Simulation summary

Within r2SCAN meta-GGA, Nb2O3 [C2/c, monoclinic] is found to have a mean phonon frequency (Nb) of 250 cm-1 and a mean phonon frequency (O) of 453 cm-1.
Within r2SCAN meta-GGA, BaSrSn [Pnma, orthorhombic] is found to have a mean phonon frequency (Ba) of 63 cm-1, a mean phonon frequency (Sr) of 98 cm-1 and a mean phonon frequency (Sn) of 83 cm-1.
Co6Al5Si [Cmmm, orthorhombic] was studied in r2SCAN meta-GGA, where its mean phonon frequency (Co) equals 227 cm-1, its mean phonon frequency (Al) equals 337 cm-1 and its mean phonon frequency (Si) equals 310 cm-1.
Within r2SCAN meta-GGA, TiV2O7 [Pa-3, cubic] is found to have a mean phonon frequency (Ti) of 268 cm-1, a mean phonon frequency (V) of 425 cm-1 and a mean phonon frequency (O) of 404 cm-1.
Within r2SCAN meta-GGA, Ag2TeO4 [C2/m] is found to have a mean phonon frequency of 301 cm-1, a Debye temperature of the mean phonon frequency of 577 K, a widest phonon gap of 66 cm-1, a zero point energy of 55.9 meV/atom and an isochoric specific heat at 298 K of 0.347 J/(g K).
Within r²SCAN+rVV10, AgIn3As2S2 [P-4m2, tetragonal] is found to have a mean phonon frequency (Ag) of 67 cm-1, a mean phonon frequency (In) of 121 cm-1, a mean phonon frequency (As) of 179 cm-1 and a mean phonon frequency (S) of 237 cm-1.
La6MgGe2S14 [P3, trigonal] was studied in r2SCAN meta-GGA, where its mean phonon frequency (La) equals 108 cm-1, its mean phonon frequency (Mg) equals 229 cm-1, its mean phonon frequency (Ge) equals 213 cm-1 and its mean phonon frequency (S) equals 228 cm-1.
Within r2SCAN meta-GGA, NbPt2 [Immm, orthorhombic] is found to have a mean phonon frequency (Nb) of 178 cm-1 and a mean phonon frequency (Pt) of 119 cm-1.
Sr2Zr7O16 [R-3, rhombohedral] was studied in r2SCAN meta-GGA, where its mean phonon frequency (Sr) equals 148 cm-1, its mean phonon frequency (Zr) equals 225 cm-1 and its mean phonon frequency (O) equals 431 cm-1.
Within r2SCAN meta-GGA, Li3GdSb2 [P-3m1, trigonal] is found to have a mean phonon frequency of 200 cm-1, a Debye temperature of the mean phonon frequency of 383 K, a widest phonon gap of 53 cm-1, a zero point energy of 37.2 meV/atom and an isochoric specific heat at 298 K of 0.322 J/(g K).
Within r2SCAN meta-GGA, Ba3Cu2O5 [Immm, orthorhombic] is found to have a mean phonon frequency (Ba) of 110 cm-1, a mean phonon frequency (Cu) of 201 cm-1 and a mean phonon frequency (O) of 315 cm-1.
Within r2SCAN meta-GGA, KLiO [Cmce, orthorhombic] is found to have a mean phonon frequency (K) of 127 cm-1, a mean phonon frequency (Li) of 484 cm-1 and a mean phonon frequency (O) of 296 cm-1.
Within r2SCAN meta-GGA, NASICON-type KZr2(AsO4)3 is found to have a mean phonon frequency (K) of 103 cm-1, a mean phonon frequency (Zr) of 231 cm-1, a mean phonon frequency (As) of 344 cm-1 and a mean phonon frequency (O) of 444 cm-1.
Within r2SCAN meta-GGA, Ni2B [I4/mcm, tetragonal] is found to have a mean phonon frequency (Ni) of 226 cm-1 and a mean phonon frequency (B) of 466 cm-1.
Within r2SCAN meta-GGA, Cu2Ga2Se3S [C2] is found to have a mean phonon frequency (Cu) of 119 cm-1, a mean phonon frequency (Ga) of 175 cm-1, a mean phonon frequency (Se) of 165 cm-1 and a mean phonon frequency (S) of 277 cm-1.
K3SbO3 [P213, cubic] was studied in r2SCAN meta-GGA, where its mean phonon frequency (K) equals 130 cm-1, its mean phonon frequency (Sb) equals 162 cm-1 and its mean phonon frequency (O) equals 340 cm-1.
Cs2Pd3S4 [Fmmm, orthorhombic] was studied in r²SCAN+rVV10, where its mean phonon frequency (Cs) equals 59 cm-1, its mean phonon frequency (Pd) equals 151 cm-1 and its mean phonon frequency (S) equals 254 cm-1.
Ti4GeN3 [P63/mmc, hexagonal] was studied in r2SCAN meta-GGA, where its mean phonon frequency (Ti) equals 266 cm-1, its mean phonon frequency (Ge) equals 154 cm-1 and its mean phonon frequency (N) equals 534 cm-1.
Within r²SCAN+rVV10, C4H8BNaO4 [C2/c, monoclinic] is found to have a mean phonon frequency (Na) of 191 cm-1, a mean phonon frequency (H) of 1696 cm-1, a mean phonon frequency (B) of 869 cm-1, a mean phonon frequency (C) of 812 cm-1 and a mean phonon frequency (O) of 547 cm-1.
Within r2SCAN meta-GGA, Sr2(SO3)(SO4) [Cm, monoclinic] is found to have a mean phonon frequency (Sr) of 130 cm-1, a mean phonon frequency (S) of 599 cm-1 and a mean phonon frequency (O) of 475 cm-1.
Heusler Co2TiAl was studied in r2SCAN meta-GGA, where its mean phonon frequency (Co) equals 212 cm-1, its mean phonon frequency (Ti) equals 265 cm-1 and its mean phonon frequency (Al) equals 323 cm-1.
NiGa2Se4 [P-3m1, trigonal] was studied in r²SCAN+rVV10, where its mean phonon frequency (Ni) equals 164 cm-1, its mean phonon frequency (Ga) equals 176 cm-1 and its mean phonon frequency (Se) equals 157 cm-1.
Within r2SCAN meta-GGA, NaTmS2 [R-3m, rhombohedral] is found to have a mean phonon frequency (Na) of 155 cm-1, a mean phonon frequency (Tm) of 108 cm-1 and a mean phonon frequency (S) of 233 cm-1.
Within r2SCAN meta-GGA, EuHfS3 [Pnma, orthorhombic] is found to have a mean phonon frequency of 178 cm-1, a Debye temperature of the mean phonon frequency of 341 K, a widest phonon gap of 29 cm-1, a zero point energy of 33.0 meV/atom and an isochoric specific heat at 298 K of 0.271 J/(g K).
Within r²SCAN+U, Cr2(PO4)(P2O7) [C2/c] is found to have a mean phonon frequency (Cr) of 322 cm-1, a mean phonon frequency (P) of 615 cm-1 and a mean phonon frequency (O) of 519 cm-1.
La3Te4 [I-43d, cubic] was studied in r²SCAN+rVV10, where its mean phonon frequency (La) equals 86 cm-1 and its mean phonon frequency (Te) equals 98 cm-1.
Within r²SCAN+rVV10, KHg(CN)2Cl·H2O [Pnma, orthorhombic] is found to have a mean phonon frequency (Cl) of 122 cm-1.
Within r²SCAN+U, FeGaIrO6 [P-31c, trigonal] is found to have a mean phonon frequency (Fe) of 201 cm-1, a mean phonon frequency (Ga) of 221 cm-1, a mean phonon frequency (Ir) of 206 cm-1 and a mean phonon frequency (O) of 467 cm-1.
Within r2SCAN meta-GGA, In6S7 [P21/m, monoclinic] is found to have a mean phonon frequency (In) of 102 cm-1 and a mean phonon frequency (S) of 222 cm-1.
Within r2SCAN meta-GGA, Sc2Se3 [Immm, orthorhombic] is found to have a mean phonon frequency (Sc) of 195 cm-1 and a mean phonon frequency (Se) of 139 cm-1.
Within r²SCAN+rVV10, CsKCa2Sb2 [P4mm] is found to have a mean phonon frequency (Cs) of 53 cm-1, a mean phonon frequency (K) of 70 cm-1, a mean phonon frequency (Ca) of 167 cm-1 and a mean phonon frequency (Sb) of 88 cm-1.
Within r2SCAN meta-GGA, YMgIn [P-62m] is found to have a mean phonon frequency (Y) of 118 cm-1, a mean phonon frequency (Mg) of 213 cm-1 and a mean phonon frequency (In) of 108 cm-1.